Calculated properties

According to r²SCAN, tetragonal Y-Pt-Ga compound Y2PtGa8 (P4/mmm) has a free-carrier plasma energy without interband screening of 5.34 eV, a minimum unscreened plasma energy over polarizations of 3.71 eV, an energy of the lowest plasmon mode of 14.17 eV, a −ε′/ε″ (633 nm) of 0.30, a solar absorptance of an opaque sample of 32 % and a T_lum (film thickness 10 nm) of 17 %.
At the r²SCAN level, tetragonal Sr-Rh-Au-Sn compound Sr2RhAu3Sn4 (P-4m2) shows a free-carrier plasma energy without interband screening of 4.86 eV, a minimum unscreened plasma energy over polarizations of 3.03 eV, an energy of the lowest plasmon mode of 12.00 eV, a −ε′/ε″ (633 nm) of 0.56, a solar absorptance of an opaque sample of 37 % and a T_lum (film thickness 10 nm) of 39 %.
According to r²SCAN, tetragonal Ti2Ni2Ir2ZnAl (P-4m2) has a free-carrier plasma energy without interband screening of 3.88 eV, a minimum unscreened plasma energy over polarizations of 1.74 eV, an energy of the lowest plasmon mode of 16.61 eV, a solar absorptance of an opaque sample of 44 %, a T_lum (film thickness 10 nm) of 19 % and a width of the hyperbolic region of 0.03 eV.
At the r²SCAN level, monoclinic Ti-Mo compound TiMo3 (P2_1/m) shows a free-carrier plasma energy without interband screening of 5.48 eV, a minimum unscreened plasma energy over polarizations of 5.04 eV, an energy of the lowest plasmon mode of 11.15 eV, a −ε′/ε″ (633 nm) of 0.09, a solar absorptance of an opaque sample of 34 % and a T_lum (film thickness 10 nm) of 14 %.
According to r²SCAN, Mg5ZnAl2 (Cmcm) has a free-carrier plasma energy without interband screening of 6.25 eV, a minimum unscreened plasma energy over polarizations of 5.31 eV, an energy of the lowest plasmon mode of 12.24 eV, a −ε′/ε″ (633 nm) of 2.5, a solar absorptance of an opaque sample of 11 % and a T_lum (film thickness 10 nm) of 18 %.
At the r²SCAN level, rhombohedral La-Mg-Pd-Zn compound LaMgPd4Zn2 (R-3m) shows a free-carrier plasma energy without interband screening of 4.80 eV, a minimum unscreened plasma energy over polarizations of 4.48 eV, a −ε′/ε″ (633 nm) of 0.93, a solar absorptance of an opaque sample of 32 %, a T_lum (film thickness 10 nm) of 37 % and a width of the hyperbolic region of 0.00 eV.
At the r²SCAN level, orthorhombic Zr3Rh4P4 (zirconium rhodium phosphide) (Immm) shows a free-carrier plasma energy without interband screening of 2.16 eV, a minimum unscreened plasma energy over polarizations of 1.42 eV, an energy of the lowest plasmon mode of 20.77 eV, a solar absorptance of an opaque sample of 48 %, a T_lum (film thickness 10 nm) of 22 % and a width of the hyperbolic region of 0.00 eV.
At the r²SCAN level, Ba3Pd4Zn2 (C2/m) shows a free-carrier plasma energy without interband screening of 3.43 eV, a minimum unscreened plasma energy over polarizations of 2.49 eV, an energy of the lowest plasmon mode of 6.75 eV, a −ε′/ε″ (633 nm) of 0.15, a solar absorptance of an opaque sample of 46 % and a T_lum (film thickness 10 nm) of 42 %.
According to r²SCAN, tetragonal Sc-Hf-Co compound ScHf2Co3 (P4/mmm) has a free-carrier plasma energy without interband screening of 4.21 eV, a minimum unscreened plasma energy over polarizations of 3.75 eV, an energy of the lowest plasmon mode of 14.75 eV, a solar absorptance of an opaque sample of 51 %, a T_lum (film thickness 10 nm) of 27 % and a width of the hyperbolic region of 0.00 eV.
At the r²SCAN level, cubic Mg-Ir compound MgIr (Pm-3m) shows a free-carrier plasma energy without interband screening of 8.50 eV, an energy of the lowest plasmon mode of 16.51 eV, a −ε′/ε″ (633 nm) of 1.9, a solar absorptance of an opaque sample of 24 %, a T_lum (film thickness 10 nm) of 45 % and a mean imaginary part of the interband dielectric function from 800 to 2500 nm of 4.1.
According to r²SCAN, orthorhombic Ca-Y-In compound Ca3YIn2 (Pmc2_1) has a free-carrier plasma energy without interband screening of 1.81 eV, a minimum unscreened plasma energy over polarizations of 1.37 eV, an energy of the lowest plasmon mode of 11.12 eV, a −ε′/ε″ (633 nm) of 0.20, a solar absorptance of an opaque sample of 44 % and a T_lum (film thickness 10 nm) of 32 %.
At the r²SCAN level, cubic Mg-Ag-Au compound Mg2AgAu (Fm-3m) shows a free-carrier plasma energy without interband screening of 8.34 eV, an energy of the lowest plasmon mode of 7.84 eV, a −ε′/ε″ (633 nm) of 0.65, a solar absorptance of an opaque sample of 18 %, a T_lum (film thickness 10 nm) of 19 % and a mean imaginary part of the interband dielectric function from 800 to 2500 nm of 19.
At the r²SCAN level, monoclinic La4Mg7Ge6 (lanthanum magnesium germanide) (C2/m) shows a free-carrier plasma energy without interband screening of 1.78 eV, a minimum unscreened plasma energy over polarizations of 1.32 eV, an energy of the lowest plasmon mode of 13.33 eV, a solar absorptance of an opaque sample of 51 %, a T_lum (film thickness 10 nm) of 22 % and a width of the hyperbolic region of 0.00 eV.
According to r²SCAN, monoclinic Ba-Au-Zn compound Ba3Au4Zn2 (C2/m) has a free-carrier plasma energy without interband screening of 4.06 eV, a minimum unscreened plasma energy over polarizations of 3.42 eV, an energy of the lowest plasmon mode of 7.29 eV, a −ε′/ε″ (633 nm) of 0.56, a solar absorptance of an opaque sample of 41 % and a T_lum (film thickness 10 nm) of 42 %.
At the r²SCAN level, tetragonal YPt2GeSi (P4/nmm) shows a free-carrier plasma energy without interband screening of 4.91 eV, a minimum unscreened plasma energy over polarizations of 4.05 eV, an energy of the lowest plasmon mode of 18.11 eV, a −ε′/ε″ (633 nm) of 0.15, a solar absorptance of an opaque sample of 45 % and a T_lum (film thickness 10 nm) of 40 %.
According to r2SCAN+rVV10, tetragonal La2YP2 (lanthanum yttrium phosphide) (P4/mbm) has a free-carrier plasma energy without interband screening of 2.79 eV, a minimum unscreened plasma energy over polarizations of 2.51 eV, an energy of the lowest plasmon mode of 14.68 eV, a solar absorptance of an opaque sample of 59 %, a T_lum (film thickness 10 nm) of 42 % and a width of the hyperbolic region of 0.00 eV.